With r2SCAN, we obtain for YNi4B in P6/mmm, no. 191 a ΔH_f of -0.46 eV per atom.
With r2SCAN, we obtain for beta-Ti3Au a ΔH_f of -0.39 eV per atom.
With r²SCAN+rVV10, we obtain for Pb2O3 (dilead trioxide) in P21/c, no. 14 a ΔH_f of -1.15 eV per atom. As measured, Pb2O3 (P21/c) has a formation enthalpy of -491.7 kJ/mol (298 K).
Calculations on Cs2O2 (caesium peroxide) in Immm, no. 71 with r2SCAN yield a ΔH_f of -1.14 eV per atom. As measured, Cs2O2 (Immm) has a formation enthalpy of -497.87 kJ/mol (298.15 K).
Calculations on CdVO3 in Pnma, no. 62 with r²SCAN+U yield a ΔH_f of -2.06 eV per atom.
Calculations on In2Ga4O9 in P-1, no. 2 with r2SCAN yield a ΔH_f of -2.00 eV per atom.
Calculations on AgMg2InTe4 in I-42m, no. 121 with r²SCAN+rVV10 yield a ΔH_f of -0.67 eV per atom.
With r2SCAN, we obtain for Mg2ZnAs2 in P3m1, no. 156 a ΔH_f of -0.60 eV per atom.
Calculations on K2PbF4 in P21/c, no. 14 with r2SCAN yield a ΔH_f of -2.75 eV per atom.
Calculations on MnFe6Co5 in Cmmm, no. 65 with r2SCAN yield a ΔH_f of -0.14 eV per atom.
With r2SCAN, we obtain for Fe2InO4 in C2/m, no. 12 a ΔH_f of -1.64 eV per atom.
Calculations on Al2SiTe in C2/m, no. 12 (ISPIN = 1) with r2SCAN yield a ΔH_f of -0.20 eV per atom.
With r2SCAN, we obtain for RbSrCl3 in Pm-3m, no. 221 a ΔH_f of -2.55 eV per atom.
Calculations on Fe2P2O7 (iron(II) diphosphate) in P21/c, no. 14 with r²SCAN+U yield a ΔH_f of -2.23 eV per atom.
Calculations on Lu2IrGe2 in C2/m with r2SCAN yield a ΔH_f of -0.97 eV per atom.
Calculations on Ta2VO6 in P42/mnm, no. 136 with r²SCAN+rVV10 yield a ΔH_f of -3.02 eV per atom.
Calculations on MgTiN2 in R-3m, no. 166 with r2SCAN yield a ΔH_f of -1.58 eV per atom.
Calculations on Ge3Se4 in C2/m, no. 12 with optB86b-vdW yield a ΔH_f of -0.19 eV per atom.
With HSE06, we obtain for Mn2Ti3Sn(PO4)6 in R3 a ΔH_f of -2.50 eV per atom.
With HSE06, we obtain for La3CuSnSe7 in P63, no. 173 a ΔH_f of -1.62 eV per atom.
With HSE06, we obtain for MoF3 (molybdenum(III) fluoride) in R-3c, no. 167 a ΔH_f of -2.56 eV per atom.
With r2SCAN, we obtain for Cu2GeO3 in Cc, no. 9 a ΔH_f of -0.98 eV per atom.
Calculations on AlPSe2S2 in C2 with HSE06 yield a ΔH_f of -0.59 eV per atom.
With r2SCAN, we obtain for Zr2CuGe4 in Amm2, no. 38 a ΔH_f of -0.34 eV per atom.
Calculations on MoAlGe in Fdd2 with r2SCAN yield a ΔH_f of -0.26 eV per atom.
With r2SCAN, we obtain for Ba2SeO5 in Fmm2, no. 42 a ΔH_f of -2.07 eV per atom.
With HSE06, we obtain for scheelite-type strontium tungsten oxide a ΔH_f of -2.69 eV per atom. In the lab, SrWO4 (I41/a) shows a formation enthalpy of -398.3 kcal/mol (298 K).
With r2SCAN, we obtain for Fe2AlB2 in Cmmm, no. 65 a ΔH_f of -0.31 eV per atom.
Calculations on CaLa2Te4 in I-42d, no. 122 with r²SCAN+rVV10 yield a ΔH_f of -1.88 eV per atom.
Calculations on KBC2NH9 in P21/c, no. 14 with HSE06+D3 yield a ΔH_f of -0.29 eV per atom.
Calculations on elpasolite Cs2KScCl6 in Fm-3m with r2SCAN yield a ΔH_f of -2.42 eV per atom.
Calculations on Zr3HgO in Cmcm, no. 63 with r2SCAN yield a ΔH_f of -1.30 eV per atom.